Calculated properties

formula & space group & case & method & remark & surface energy γ [J/m²] & experiment \\
\hline
Ta2WSi6 & C222 & (001) surface, 19.7 Å film & DFT-PBE & - & 2.18 & - \\
Ga$_2$AlP$_2$As(11$\bar{2}$0) & P3m1 & 5.9 Å slab & PW91 & doubtful: it includes the strain energy of another functional's geometry & 0.81 & - \\
NiFe(0 0 1) & P2/m & 14.4 Å slab & DFT-PBE & - & 1.98 & - \\
ordered Mg$_{0.5}$Zn$_{0.5}$O(10$\bar{1}$0) & R$\bar{3}$m & 5.2 Å slab & DFT (r2SCAN) & - & 1.95 & - \\
CuAl7 & Cmmm & (010) surface, 11.5 Å film & MACE-MPA-0 (machine-learned potential) & - & 0.83 & - \\
fcc elemental silver(1 1 1) & - & 9.4 Å slab & CHGNet 0.3.0 (machine-learned potential) & - & 0.48 & Ag (Fm-3m): mean surface energy = 1.14 J/m² (crystal-vapour) \\
bcc indium metal(1 1 1) & - & 20.4 Å slab & DFT (LDA) & doubtful: it includes the strain energy of another functional's geometry & 0.42 & In (I4/mmm): mean surface energy = 0.674 J/m² (high temperature, near melting point) \\
ordered Sn$_{0.5}$Si$_{0.5}$O$_2$(0 1 0) & Cmmm & 12.9 Å slab & rev-vdW-DF2 & doubtful: it includes the strain energy of another functional's geometry & 1.40 & - \\
Fe$_2$GaAs(1 0 0) & P2$_1$ & 4.5 Å slab & PET-OMat-S (machine-learned potential) & - & 0.85 & - \\
TiGeSi(0 0 1) & C2/c & 4.3 Å slab & PET-OMAD-S (machine-learned potential) & - & 1.68 & - \\
rock-salt niobium(IV) carbide(0 0 1) & - & 6.7 Å slab & DFT (LDA) & doubtful: it includes the strain energy of another functional's geometry & 1.89 & NbC (Fm-3m): mean surface energy = 2.35 J/m² \\
ordered W$_{0.5}$Mo$_{0.5}$N(11$\bar{2}$0) & P3m1 & 5.8 Å slab & PET-MAD-S 1.6 (machine-learned potential) & - & 1.36 & - \\
TiVO$_4$(1 0 0) & I$\bar{4}$m2 & 7.5 Å slab & DFT-PBE & doubtful: it includes the strain energy of another functional's geometry & 0.48 & - \\
Co2Cu & P2/m & (001) surface, 12.1 Å film & MACE-MPA-0 (machine-learned potential) & - & 1.55 & - \\
TiO2-II & Pbcn & (100) surface, 9.1 Å film & revTPSS & doubtful: it includes the strain energy of another functional's geometry & 1.43 & TiO2 (rutile, P42/mnm): mean surface energy = 2.2 J/m² (surface enthalpy) \\
Ta$_2$NbSi$_6$(0 0 1) & C222 & 6.6 Å slab & SevenNet-0 (machine-learned potential) & - & 1.65 & - \\
In$_2$GaSb$_3$(11$\bar{2}$0) & P3m1 & 4.5 Å slab & DFT-PBEsol & - & 0.38 & - \\
ordered Sc$_{0.8}$Al$_{0.2}$N(1 1 0) & I4/mmm & 8.8 Å slab & DFT-PBE & doubtful: it includes the strain energy of another functional's geometry & 1.10 & - \\
ZnSnO3 & C2/m & (100) surface, 6.3 Å film & RPBE & doubtful: it includes the strain energy of another functional's geometry & 0.41 & - \\
Ti$_3$Nb$_2$N$_5$(1 1 0) & I4/mmm & 8.6 Å slab & DFT-PBE & doubtful: it includes the strain energy of another functional's geometry & 1.11 & - \\
Al2PAs & R3m & (11-20) surface, 9.9 Å film & rSCAN & doubtful: it includes the strain energy of another functional's geometry & 0.93 & - \\
GeO2 & I41/amd & (001) surface, 6.8 Å film & DFT-PBE & - & 1.75 & - \\
TaGeSi & C2 & (001) surface, 20.0 Å film & PET-OMat-S (machine-learned potential) & - & 1.67 & - \\
TiHfCN(11$\bar{2}$0) & R3m & 6.3 Å slab & DFT-PBEsol & - & 3.36 & - \\